First-principles data

* Li5InS4 (Pmmn): r²SCAN+rVV10 κph,a (300 K, r2SCAN BTE) 3.64 W/m·K, lattice thermal conductivity along the b axis at 300 K (BTE, r2SCAN) 2.90 W/m·K, lattice thermal conductivity along the c axis at 300 K (BTE, r2SCAN) 2.68 W/m·K, MFP below which phonons contribute 50% of κ_lat at 300 K (r²SCAN, BTE) 64.1 nm, κL (avg., isotopically pure, 300 K, r2SCAN-BTE) 3.09 W/m·K, four-phonon contribution to the total scattering rate of heat-carrying phonons at 300 K (BTE, r2SCAN) 8.2 %
* Zn2Sn2Sb3As (C2): DFT (r2SCAN) formation energy -0.1 eV atom⁻¹
* (001)-oriented AgInGeS4 surface (I-4): r²SCAN+rVV10 (remark: may be polar) surface energy σ 0.7 J m⁻²
* Sc3SbTe2 (P-3m1): DFT (PBEsol) phonon contribution to the resistivity at T = 300 K along the best-conducting axis 36.66 uOhm cm, resistivity anisotropy ρ_max/ρ_min 1.12, phonon-limited electrical resistivity at 77 K from the Ziman formula 7.46 uOhm cm, temperature coefficient of the phonon-limited resistivity at 300 K 0.351 % per K, Drude transport lifetime τtr at T = 300 K 6.3 fs, plasma frequency (PBEsol) 4.42 eV
* Sr4Al6O12Te (I-43m): DFT (r2SCAN) V/N 18 Å³ per atom
* Ga5P3Se3 (Cc): r²SCAN+rVV10 bulk modulus K 60 GPa
* BaCaTi2O6 (Amm2): r²SCAN, without spin-orbit coupling, over all directions average electron effective mass 0.85 mₑ
* AgMg2GaS4 (I-42m), bands: hse06, direction: fastest, kelvin: 300, field: 100, length: 50, mass: 0.26: ensemble Monte Carlo (on r²SCAN's valleys corrected by HSE06, with an input set by hand) (remark: with an input chosen by hand) electron peak velocity v_peak 1.63 10⁷ cm/s, E-field to attain 90% of max. electron velocity 96 kV/cm, electric field at peak electron drift velocity 130 kV/cm, drop in electron drift velocity from its peak to its value at twice the peak field 32 %, electron drift velocity vd at E = 100 kV/cm 1.50 10⁷ cm/s, ensemble-averaged electron energy at a field strength of 100 kV/cm 0.150 eV